Calculated properties

Compound; Space group; Case; Method; Remark; Specific surface energy [J m⁻²]
inverse spinel NiFe2O4; Imma; (001) surface; r²SCAN; may be polar; 1.5